Simulation summary

| Crystal | System | Method | Remark | QTAIM charge of the attacked Ge center [e] | Leaving Se Bader charge [e] | q_Bader(F of the molecule) [e] | Bader charge on the transferred H atom [e] |
|---|---|---|---|---|---|---|---|
| GeSe₂ with an amorphous structure | reaction Ge-Se + HF → Ge-F + H-Se of one molecule with one Ge-Se bond, molecule alongside, prior to cleavage of one 2.56 Å bond chosen for its low-lying saddle point, between the attacked Ge (bonded to 2 Se) and the leaving Se (bonded to 2 Ge, angle at Se 111°) | r2SCAN+rVV10 | a learned potential made the glass | 0.74 | -0.58 | -0.81 | 0.69 |